First-principles data

Compound	Case	Theory	Remark	Result
α-cristobalite SiO2(101) slab with 4.9 single Si–OH groups per square nanometer of surface	reaction O-H* + SiMe(OMe)3 + H2O → O-SiMe(OMe)2* + MeOH + H2O (first ligand exchange), in-plane supercell area of 1.63 nm²	r2SCAN+rVV10	-	energy of the slab's highest occupied state with respect to vacuum prior to reaction -8.31 eV; vacuum-aligned lowest empty level of the slab before the surface reaction -1.60 eV; change in outward dipole moment per cell from the initial surface to the transition state 0.30 e Å
a-Si3N4 with 4.3 NH2/nm² and 4.3 NH/nm²	etch step (*N)SiF3 + HF(g) + HF(g) → *NH + HF(g) + SiF4(g) (HF breaking the last Si-N back bond, with a second HF as the proton's relay; once the site has reacted with 2 HF), initial coordination shell of the reacting Si: 3 F at 1.57, 1.58 and 1.59 Å plus 1 N at 1.68 Å, scissile bond 1.68 Å, supercell area 1.16 nm²	r2SCAN+rVV10	one patch of a glass that a learned potential made; one site of one small amorphous model; the reference surface relaxed to a lower form; the surface is metastable, as it has a lower form	energy of the highest occupied state of the initial slab, referenced to vacuum -5.09 eV; LUMO level of the slab before the etch step (E_vac = 0) -0.94 eV